First-principles data

We ran LDA on rutile tin(IV) oxide [#136] (+1.5% biaxial strain parallel to (110)) and found that its electron effective mass is 0.16 m₀. When unstrained SnO2 (rutile, P42/mnm) is measured, the electron mass is 0.24 m_e. When BaCaZr2O6 [#121] is calculated with r²SCAN, the electron effective mass is 1.00 m₀. We ran r²SCAN on AlBN2 [#160] (+1% biaxial strain parallel to (0001)) and found that its electron effective mass is 0.42 m₀. We ran r²SCAN on Na2H8AsPO10 [#6] (at p = 9 GPa) and found that its electron effective mass is 0.69 m₀. We ran GGA-PBE on Pb3ZrTi2O9 [#35] (remark: doubtful) and found that its electron effective mass is 1.16 m₀. When Mg3Zn4O7 [#160] (R3m-type order, 29% pairs of dissimilar atoms) is calculated with GGA-PBEsol, the electron effective mass is 0.20 m₀. We ran WC on AlN [F-43m] (-1% biaxial strain in the (111) plane) and found that its electron effective mass is 0.36 m₀. When ZrGeSi2O8 [#5] is calculated with GGA-PBEsol, the electron effective mass is 0.68 m₀. When In2Al3NP4 [Cm] (+1% biaxial strain in the (010) plane) is calculated with GGA-PBEsol, the electron effective mass is 0.14 m₀. We ran RPBE on zirconium titanate (ZrTiO4) [#115] (at p = 4 GPa) (remark: doubtful) and found that its electron effective mass is 1.03 m₀. When MgCdSn2O6 [#146] is calculated with GGA-PBE, the electron effective mass is 0.22 m₀. We ran GGA-PBE on chalcostibite copper antimony disulphide (remark: doubtful) and found that its electron effective mass is 0.61 m₀. We ran LDA on Mg2ZnO3 [P-3m1] (+1.6% uniaxial strain along [1-100], other dimensions held) and found that its electron effective mass is 0.30 m₀. When Ge3Hf3N8 [#174] (-2% biaxial strain parallel to (0001)) is calculated with r²SCAN, the electron effective mass is 0.32 m₀. When RbLiTa2O6 [#25] (+2% [100] uniaxial strain, lateral dimensions fixed) is calculated with GGA-PBEsol, the electron effective mass is 0.48 m₀. We ran GGA-PBE on InGaAlP3 [#156] ([1-100]–[0001] shear strain: +2.4%) and found that its electron effective mass is 0.11 m₀. We ran GGA-PBEsol on CsKPb2Cl6 [#123] and found that its electron effective mass is 0.26 m₀. When HfZr3O8 [#47] (at p = 3 GPa) is calculated with GGA-PBE, the electron effective mass is 0.83 m₀. When HfZrTiSiO8 [#3] (-2% biaxial strain parallel to (100)) is calculated with LDA, the electron effective mass is 0.89 m₀. We ran GGA-PBE on ScAl3O6 [#146] (remark: doubtful) and found that its electron effective mass is 2.67 m₀. We ran LDA on LaSb3O8 [Cm] and found that its electron effective mass is 1.48 m₀. We ran GGA-PBE on sodalite-type Cd4Al6O12S (-3% uniaxial deformation along [111]) and found that its electron effective mass is 0.38 m₀. We ran GLLB-SC on cadmium diphosphide (CdP2) [#98] ([110]–[001] shear strain: +1.5%) and found that its electron effective mass is 0.31 m₀. When orthorhombic lanthanum orthotantalate ([100]–[010] shear strain: +4.5%) is calculated with GGA-PBEsol, the electron effective mass is 1.48 m₀.